Simulation summary

r2SCAN+rVV10 predicts that the reaction La-O + H2 → La-H + H-O of one molecule with one La-O bond in non-crystalline La2O3 (representative La–O bond of 2.86 Å, attacked La 8-coordinated by O, leaving O bonded to 4 La at 92°, 93° and 159° to the bond, pristine glass before the molecule arrives) (remark: a learned potential made the glass) has a Bader charge on La at the site of attack of 2.10 e and an atoms-in-molecules (AIM) net charge of the leaving oxygen of -1.37 e.